At the HSE06 level, S_O in aluminum-hafnium-oxygen glass (25 at.% Al, 12.5 at.% Hf and 62.5 at.% O) (average over sites) (remark: this method failed its lab check; a learned potential made the glass; only 2 of 6 sites gave a value) shows an effective U for charge state 0 of 4.43 eV. According to HSE06, Re_Si in silicon-nitrogen-oxygen glass (40 at.% Si, 40 at.% N and 20 at.% O) (average over sites) (remark: this method failed its lab check in oxides; a learned potential made the glass; only 3 of 6 sites gave a value) has an effective U for charge state +1 of 1.51 eV. At the HSE06 level, V_La in lanthanum-oxygen glass (40 at.% La and 60 at.% O) (average over sites) (remark: this method failed its lab check; a learned potential made the glass) shows an effective U for charge state -2 of -1.30 eV. According to HSE06, C_Hf in hafnium-oxygen glass (33.3 at.% Hf and 66.7 at.% O) (average over sites) (remark: this method failed its lab check; a learned potential made the glass) has an effective U for charge state -1 of -1.49 eV. At the HSE06 level, H_N in aluminum-nitrogen glass (50 at.% Al and 50 at.% N) (average over sites) (remark: this method failed its lab check in oxides; a learned potential made the glass; only 2 of 6 sites gave a value) shows an effective U for charge state 0 of 2.25 eV. According to HSE06, H_i in lanthanum-hafnium-oxygen glass (18.2 at.% La, 18.2 at.% Hf and 63.6 at.% O) (average over sites) (remark: this method failed its lab check; a learned potential made the glass; only 3 of 6 sites gave a value) has an effective U for charge state 0 of -2.90 eV.